{"formula": "SnAu₉(100) surface", "sg": "C2/m", "case": "9.3 Å film", "xc": "SevenNet-l3i5 (machine-learned potential)", "specific surface energy [J m-2]": 0.76}
{"formula": "Rb2K2BeAs2", "sg": "R-3m", "case": "(11-20) surface, 11.4 Å film", "xc": "r2SCAN+D4+SOC", "remark": "doubtful: it includes the strain energy of another functional's geometry", "specific surface energy [J m-2]": 0.33}
{"formula": "ReB2-type WB₂(101̄0) surface", "sg": "P6₃/mmc", "case": "7.6 Å film", "xc": "GGA-PBEsol", "specific surface energy [J m-2]": 3.54}
{"formula": "Sn₂AlNb₅(101) surface", "sg": "I4/mcm", "case": "9.2 Å film", "xc": "r²SCAN", "specific surface energy [J m-2]": 1.91}
{"formula": "Ru₄WTi₃(112̄0) surface", "sg": "R3̄m", "case": "10.8 Å film", "xc": "r2SCAN+SOC", "remark": "doubtful: it includes the strain energy of another functional's geometry", "specific surface energy [J m-2]": 2.38}
{"formula": "ordered Zr₀.₅Ti₀.₅Fe(110) surface", "sg": "P4/mmm", "case": "8.5 Å film", "xc": "GGA-PBEsol", "specific surface energy [J m-2]": 2.35}
{"formula": "SnAuBa(100) surface", "sg": "Imm2", "case": "4.9 Å film", "xc": "r2SCAN+SOC", "remark": "doubtful: it includes the strain energy of another functional's geometry", "specific surface energy [J m-2]": 0.63}
{"formula": "SrMgPd", "sg": "Pnma", "case": "(100) surface, 11.3 Å film", "xc": "r²SCAN", "specific surface energy [J m-2]": 0.89}
{"formula": "AlFeMnTi(110) surface", "sg": "F4̄3m", "case": "8.2 Å film", "xc": "MACE-MPA-0 (machine-learned potential)", "specific surface energy [J m-2]": 2.21}
{"formula": "Li4SrAs2", "sg": "R-3m", "case": "(11-20) surface, 4.4 Å film", "xc": "HISS", "remark": "doubtful: it includes the strain energy of another functional's geometry", "specific surface energy [J m-2]": 0.66}
{"formula": "L12 Rh₃Nb(311) surface", "case": "5.8 Å film", "xc": "r²SCAN", "specific surface energy [J m-2]": 2.90}
{"formula": "LaCa₃Ge₂(110) surface", "sg": "Pmc2₁", "case": "8.5 Å film", "xc": "PET-MAD-S 1.6 (machine-learned potential)", "specific surface energy [J m-2]": 0.98}
{"formula": "In₂Zn₂O₅(112̄0) surface", "sg": "R3m", "case": "3.4 Å film", "xc": "PBEsol+D3", "specific surface energy [J m-2]": 1.14}
{"formula": "TiRh5Ga4", "sg": "P4/mmm", "case": "(110) surface, 8.3 Å film", "xc": "HSE12s", "remark": "doubtful: it includes the strain energy of another functional's geometry", "specific surface energy [J m-2]": 1.70}
{"formula": "Ag₅ZrSc₄(110) surface", "sg": "P4/mmm", "case": "7.1 Å film", "xc": "GGA-PBEsol", "specific surface energy [J m-2]": 1.33}
{"formula": "CuPd₃Ba₃(001) surface", "sg": "C2/m", "case": "14.9 Å film", "xc": "SOGGA", "remark": "doubtful: it includes the strain energy of another functional's geometry", "specific surface energy [J m-2]": 0.67}
{"formula": "ordered LaIn₀.₅Ga₀.₅(110) surface", "sg": "Fm3̄m", "case": "13.5 Å film", "xc": "r2SCAN+D3(BJ)-ATM", "specific surface energy [J m-2]": 1.01}
{"formula": "PdCo₄Sc₅(110) surface", "sg": "P4/mmm", "case": "4.3 Å film", "xc": "GGA-PBEsol", "specific surface energy [J m-2]": 1.58}
{"formula": "Ag2SnSSe2", "sg": "Cmc21", "case": "(010) surface, 3.6 Å film", "xc": "HSE", "specific surface energy [J m-2]": 0.21}
{"formula": "NiNaO₂(010) surface", "sg": "P2₁/c", "case": "4.5 Å film", "xc": "r²SCAN", "specific surface energy [J m-2]": 1.27}
{"formula": "Sc₆Se₂S₃(010) surface", "sg": "C2/m", "case": "11.0 Å film", "xc": "PET-MAD-S 1.6 (machine-learned potential)", "specific surface energy [J m-2]": 1.08}
{"formula": "AgLaOSe(101) surface", "sg": "P4/nmm", "case": "11.2 Å film", "xc": "r2SCAN+D3(BJ)-ATM", "specific surface energy [J m-2]": 0.95}
{"formula": "Nb₂Ti₂CN₃(110) surface", "sg": "P4/mmm", "case": "4.3 Å film", "xc": "GGA-PBEsol", "specific surface energy [J m-2]": 1.55}
{"formula": "BiAgSrSe₃(010) surface", "sg": "P2₁/m", "case": "10.4 Å film", "xc": "PET-MAD-S 1.6 (machine-learned potential)", "specific surface energy [J m-2]": 0.47}
{"formula": "Sn₂Al₃CoLa₃(101̄0) surface", "sg": "P6̄2m", "case": "12.8 Å film", "xc": "vdW-DF-C09", "remark": "doubtful: it includes the strain energy of another functional's geometry", "specific surface energy [J m-2]": 1.15}
{"formula": "Mg3TiRh4", "sg": "R-3m", "case": "(10-10) surface, 3.8 Å film", "xc": "HSE", "remark": "doubtful: it includes the strain energy of another functional's geometry", "specific surface energy [J m-2]": 2.00}
{"formula": "NbHf₃CN₂(010) surface", "sg": "Imm2", "case": "11.3 Å film", "xc": "PET-MAD-S 1.6 (machine-learned potential)", "specific surface energy [J m-2]": 1.79}
{"formula": "orthorhombic BaGeO₃(100) surface", "case": "9.1 Å film", "xc": "SevenNet-l3i5 (machine-learned potential)", "specific surface energy [J m-2]": 0.57}
{"formula": "Hf2Al", "sg": "I4/mcm", "case": "(100) surface, 10.1 Å film", "xc": "BLYP", "remark": "doubtful: it includes the strain energy of another functional's geometry", "specific surface energy [J m-2]": 1.66}
{"formula": "CuAgSb(001) surface", "sg": "P4/nmm", "case": "12.6 Å film", "xc": "HISS", "remark": "doubtful: it includes the strain energy of another functional's geometry", "specific surface energy [J m-2]": 0.50}
{"formula": "Ga₂Ge₂O₇(010) surface", "sg": "P2₁/c", "case": "9.7 Å film", "xc": "MACE-MPA-0 (machine-learned potential)", "specific surface energy [J m-2]": 0.77}
{"formula": "ordered Cs₀.₂Rb₀.₈Br(100) surface", "sg": "Immm", "case": "9.8 Å film", "xc": "SCAN+rVV10", "remark": "doubtful: it includes the strain energy of another functional's geometry", "specific surface energy [J m-2]": 0.26}